According to DFT (PBEsol), a neutral N vacancy (site 1 of 2) in beta-Nb2N (space group P-31m) (27-atom cell, N-rich) has a formation energy E_f of 3.9 eV. At the DFT (PBEsol) level, AlP (space group Imm2) (biaxially strained by -1% in the (110) plane) shows a length of lattice vector a of 3.830 Å, a b-axis length of 3.895 Å and a c-axis lattice parameter of 5.416 Å.